{"formula": "InO3Sb", "sg": "R-3", "xc": "DFT-r2SCAN", "hole mass (harmonic mean over directions) [m_e]": 2.101}
{"formula": "In3Al2AsSb4", "sg": "I-4m2", "case": "(100) surface, 6.7 Å film", "xc": "WC", "remark": "doubtful: it includes the strain energy of another functional's geometry", "surface energy [J/m²]": 0.56}
{"formula": "AuGeLa2", "sg": "P21/m", "case": "neutral La-on-Au antisite defect (La_Au), 32-atom host supercell", "xc": "DFT-HSE06", "density of states within about 0.4 eV of the Fermi level [states/eV per atom]": 0.700}
{"formula": "CoSc2Si2", "sg": "C2/m", "case": "neutral Sc vacancy (V_Sc) (10-fold site), 30-atom cell, μ_i = μ_i(pure element)", "xc": "DFT-HSE06", "remark": "doubtful: it includes the strain energy of another functional's geometry", "defect formation energy [eV]": 3.82}
{"formula": "Ba4NZn4", "sg": "I4/mmm", "case": "neutral N vacancy (V_N), 36-atom host supercell", "xc": "DFT-PBEsol", "density of states within about 0.4 eV of the Fermi level [states/eV per atom]": 0.738}
{"formula": "FKO6Te3", "sg": "R-3", "case": "neutral O self-interstitial (O_i), 44-atom cell, μ_i = μ_i(pure element)", "xc": "DFT-r2SCAN", "defect formation energy [eV]": 0.29}
{"formula": "CoNi2", "case": "(001)-oriented slab, ≈12-Å-thick layer, film plane {111} in the underlying cubic frame", "xc": "DFT-r2SCAN", "work function [eV]": 5.03}
{"formula": "Au2KTe2Tl", "sg": "P-3m1", "xc": "MS0", "remark": "doubtful: it includes the strain energy of another functional's geometry", "energy of formation [eV per atom]": -0.48}
{"formula": "C2Ge2Si3", "sg": "Cm", "xc": "rMS-RPBEl", "density of states within about 0.4 eV of the Fermi level [states/eV per atom]": 0.136}
{"formula": "Pt3Ti5", "sg": "P-4m2", "case": "Cu replacing Pt (Cu_Pt) (12-fold site), sublattice concentration 1/12", "xc": "DFT-r2SCAN", "density of states within about 0.4 eV of the Fermi level [states/eV per atom]": 0.808}
{"formula": "ZrZnInAl", "sg": "Pmmm", "case": "Pb substituting for In, 1 in 8", "xc": "DFT-r2SCAN", "lattice constant a [Å]": 4.140, "lattice constant b [Å]": 4.176, "lattice constant c [Å]": 4.272, "mean distance from the doped site to its 12 nearest neighbours [Å]": 3.012, "change in volume per atom [%]": 0.711}
{"formula": "B2Ni3Pd", "sg": "Fmm2", "xc": "MS-B86bl", "density of states within about 0.4 eV of the Fermi level [states/eV per atom]": 0.590}